We ran DFT (PBEsol) on Y4Al5Zn [Amm2] (+1% uniaxial strain along [100]) and found that its computed band gap is 0.00 eV.

When Au3Ni5 [I-4m2] (no spin) is calculated with BLYP, the computed band gap is 0.00 eV.

We ran DFT (r2SCAN) on Li4Sc2Al2Se3S5 [P1] and found that its computed band gap is 3.20 eV.

We ran hybrid DFT (HSE06) on SrAu2Ga2 [P4/nmm] (at 1 GPa) and found that its computed band gap is 0.00 eV.

We ran DFT (PBEsol) on InGa4AlSb6 [Pmm2] (remark: doubtful: the gap is so narrow that the bands may be crossed or inverted) and found that its computed band gap is 0.09 eV.

We ran HISS on IrCo2CuAl4 [R-3m] and found that its computed band gap is 0.00 eV.

We ran vdW-DF-cx on V2AlC [R-3m] and found that its computed band gap is 0.00 eV. Experiment gives V2AlC (MAX phase) a band gap of 0 eV (metallic, no gap).

We ran hybrid DFT (HSE06) on VNbCo6 [P-6m2] (on the lattice of VCrCo6) and found that its computed band gap is 0.00 eV.

When Y3Pt2Ni3 [P-62m] is calculated with hybrid DFT (HSE06), the computed band gap is 0.00 eV.

We ran MS-B86bl on In4Sn4Bi3Sb [P-43m] (at 2 GPa) and found that its computed band gap is 0.00 eV.

When La2PdNiBi2 [P-6m2] (on the lattice of La2PdNiSb2) is calculated with hybrid DFT (HSE06), the computed band gap is 0.00 eV.

When SrCuMnGe2 [I-4m2] is calculated with HSEsol, the computed band gap is 0.00 eV.

We ran B1WC on C8H12P4 [P-1] and found that its computed band gap is 3.08 eV.

When Sr2CaBi2 [Cmc2_1] (+1% biaxial strain in the (001) plane) is calculated with hybrid DFT (HSE06), the computed band gap is 0.59 eV.

We ran HSE06+D3(BJ) on Ti2S3Te [P3m1] (at 6 GPa) and found that its computed band gap is 0.00 eV.

We ran vdW-DF3-opt1 on Ta5Nb [P-3m1] (+1.5% uniaxial strain along [0001], other dimensions held) and found that its computed band gap is 0.00 eV.

We ran hybrid DFT (HSE06) on PbPo [F-43m] and found that its computed band gap is 0.56 eV.

We ran MS-PBEl on HfTi4S10 [P-3m1] (+3% biaxial strain in the (0001) plane) and found that its computed band gap is 0.36 eV.

We ran HSE06+D3 on CSe2 [Cmce] (at 0.5 GPa) and found that its computed band gap is 2.88 eV.

We ran DFT (PBEsol) on CdAl2O4 [P-42m] and found that its computed band gap is 2.33 eV.

When Si3Mo2C2N3 [R3m] (at 16 GPa) is calculated with DFT (PBEsol), the computed band gap is 0.00 eV.

We ran DFT (PBEsol) on In4N2AsSb [P-4m2] (+1.5% uniaxial strain along [100]) and found that its computed band gap is 0.00 eV.

When EuAuTeF [P4/nmm] is calculated with PBEsol+SOC, the computed band gap is 0.00 eV.

When ScIn2S4 [Imma] (+3% shear strain between [100] and [001]) is calculated with DFT (r2SCAN), the computed band gap is 0.00 eV.